Computed values

When Ba2 F1 Fe1 O3 (P4/nmm, no. 129) is calculated with r2SCAN+U, the u_rms of Ba along c at 298 K is 0.077 angstrom, the root-mean-square displacement of barium perpendicular to the c axis at 298 K is 0.080 angstrom, the u_rms of Fe along c at 298 K is 0.078 angstrom, the root-mean-square displacement of iron perpendicular to the c axis at 298 K is 0.067 angstrom, the u_rms of O along c at 298 K is 0.094 angstrom and the root-mean-square displacement of oxygen perpendicular to the c axis at 298 K is 0.085 angstrom.
When Hf1 La1 O6 Sb1 (P312, no. 149) is calculated with r²SCAN, the u_rms of La along c at 298 K is 0.068 angstrom, the root-mean-square displacement of lanthanum perpendicular to the c axis at 298 K is 0.086 angstrom, the u_rms of Hf along c at 298 K is 0.084 angstrom, the root-mean-square displacement of hafnium perpendicular to the c axis at 298 K is 0.062 angstrom, the u_rms of Sb along c at 298 K is 0.073 angstrom and the root-mean-square displacement of antimony perpendicular to the c axis at 298 K is 0.059 angstrom.
We ran r²SCAN on HoAlO3 (Pnma) and found that its r.m.s. amplitude of vibration of oxygen parallel to the a axis at 298 K is 0.066 angstrom, its r.m.s. amplitude of vibration of oxygen parallel to the b axis at 298 K is 0.065 angstrom and its u_rms of O along c at 298 K is 0.065 angstrom.
We ran r2SCAN+U on Al1 O4 W1 (Cmmm, no. 65) and found that its r.m.s. amplitude of vibration of oxygen parallel to the a axis at 298 K is 0.067 angstrom, its r.m.s. amplitude of vibration of oxygen parallel to the b axis at 298 K is 0.070 angstrom and its u_rms of O along c at 298 K is 0.063 angstrom.
When Cu2 Ni1 O5 Si1 (C2/m, no. 12) is calculated with r2SCAN+U, the r.m.s. amplitude of vibration of silicon parallel to the a axis at 298 K is 0.066 angstrom, the r.m.s. amplitude of vibration of silicon parallel to the b axis at 298 K is 0.067 angstrom, the u_rms of Si along c at 298 K is 0.061 angstrom, the r.m.s. amplitude of vibration of oxygen parallel to the a axis at 298 K is 0.080 angstrom, the r.m.s. amplitude of vibration of oxygen parallel to the b axis at 298 K is 0.081 angstrom and the u_rms of O along c at 298 K is 0.074 angstrom.
When B1 In2 O12 P3 (P6₃/m, no. 176) is calculated with r²SCAN, the u_rms of O along c at 298 K is 0.117 angstrom and the root-mean-square displacement of oxygen perpendicular to the c axis at 298 K is 0.098 angstrom.
When Li3Sc3ZrSe8 (R-3m) is calculated with r²SCAN, the u_rms of Li along c at 298 K is 0.175 angstrom, the root-mean-square displacement of lithium perpendicular to the c axis at 298 K is 0.191 angstrom, the u_rms of Sc along c at 298 K is 0.111 angstrom, the root-mean-square displacement of scandium perpendicular to the c axis at 298 K is 0.089 angstrom, the u_rms of Zr along c at 298 K is 0.120 angstrom and the root-mean-square displacement of zirconium perpendicular to the c axis at 298 K is 0.093 angstrom.
When Au1 Rb1 S1 (Cmcm, no. 63) is calculated with r2SCAN+rVV10, the r.m.s. amplitude of vibration of rubidium parallel to the a axis at 298 K is 0.174 angstrom, the r.m.s. amplitude of vibration of rubidium parallel to the b axis at 298 K is 0.151 angstrom, the u_rms of Rb along c at 298 K is 0.178 angstrom, the r.m.s. amplitude of vibration of gold parallel to the a axis at 298 K is 0.159 angstrom, the r.m.s. amplitude of vibration of gold parallel to the b axis at 298 K is 0.141 angstrom and the u_rms of Au along c at 298 K is 0.150 angstrom.
We ran r²SCAN on As2 Mo2 O12 Sr1 (P2₁/c, no. 14) and found that its r.m.s. amplitude of vibration of strontium parallel to the a axis at 298 K is 0.127 angstrom, its r.m.s. amplitude of vibration of strontium parallel to the b axis at 298 K is 0.142 angstrom, its u_rms of Sr along c at 298 K is 0.119 angstrom, its r.m.s. amplitude of vibration of molybdenum parallel to the a axis at 298 K is 0.072 angstrom, its r.m.s. amplitude of vibration of molybdenum parallel to the b axis at 298 K is 0.087 angstrom and its u_rms of Mo along c at 298 K is 0.087 angstrom.
When As4 Hf1 Ni3 Pd1 Ti2 (Pm, no. 6) is calculated with r²SCAN, the r.m.s. amplitude of vibration of hafnium parallel to the a axis at 298 K is 0.069 angstrom, the r.m.s. amplitude of vibration of hafnium parallel to the b axis at 298 K is 0.066 angstrom, the u_rms of Hf along c at 298 K is 0.063 angstrom, the r.m.s. amplitude of vibration of titanium parallel to the a axis at 298 K is 0.070 angstrom, the r.m.s. amplitude of vibration of titanium parallel to the b axis at 298 K is 0.074 angstrom and the u_rms of Ti along c at 298 K is 0.071 angstrom.
When Cs1 H3 Li2 O3 (P2₁/m, no. 11) is calculated with r²SCAN, the r.m.s. amplitude of vibration of cesium parallel to the a axis at 298 K is 0.141 angstrom, the r.m.s. amplitude of vibration of cesium parallel to the b axis at 298 K is 0.123 angstrom, the u_rms of Cs along c at 298 K is 0.140 angstrom, the r.m.s. amplitude of vibration of lithium parallel to the a axis at 298 K is 0.138 angstrom, the r.m.s. amplitude of vibration of lithium parallel to the b axis at 298 K is 0.117 angstrom and the u_rms of Li along c at 298 K is 0.141 angstrom.
We ran r²SCAN on B4 Rh1 Y1 (Pbam, no. 55) and found that its r.m.s. amplitude of vibration of yttrium parallel to the a axis at 298 K is 0.054 angstrom, its r.m.s. amplitude of vibration of yttrium parallel to the b axis at 298 K is 0.055 angstrom, its u_rms of Y along c at 298 K is 0.056 angstrom, its r.m.s. amplitude of vibration of rhodium parallel to the a axis at 298 K is 0.052 angstrom, its r.m.s. amplitude of vibration of rhodium parallel to the b axis at 298 K is 0.051 angstrom and its u_rms of Rh along c at 298 K is 0.055 angstrom.
When O1 Pr1 Sb1 Zn1 (P4/nmm, no. 129) is calculated with r²SCAN, the u_rms of O along c at 298 K is 0.100 angstrom and the root-mean-square displacement of oxygen perpendicular to the c axis at 298 K is 0.083 angstrom.
We ran r2SCAN+rVV10 on SmSI (R-3m) and found that its u_rms of Sm along c at 298 K is 0.119 angstrom, its root-mean-square displacement of samarium perpendicular to the c axis at 298 K is 0.108 angstrom, its u_rms of S along c at 298 K is 0.120 angstrom, its root-mean-square displacement of sulfur perpendicular to the c axis at 298 K is 0.110 angstrom, its u_rms of I along c at 298 K is 0.118 angstrom and its root-mean-square displacement of iodine perpendicular to the c axis at 298 K is 0.135 angstrom.
We ran r²SCAN on Fe1 La3 S7 Si1 (P6₃, no. 173) and found that its u_rms of La along c at 298 K is 0.097 angstrom, its root-mean-square displacement of lanthanum perpendicular to the c axis at 298 K is 0.088 angstrom, its u_rms of Fe along c at 298 K is 0.109 angstrom, its root-mean-square displacement of iron perpendicular to the c axis at 298 K is 0.165 angstrom, its u_rms of Si along c at 298 K is 0.078 angstrom and its root-mean-square displacement of silicon perpendicular to the c axis at 298 K is 0.089 angstrom.
We ran r²SCAN on As2 In1 O8 Sc1 (I4̄m2, no. 119) and found that its u_rms of O along c at 298 K is 0.076 angstrom and its root-mean-square displacement of oxygen perpendicular to the c axis at 298 K is 0.095 angstrom.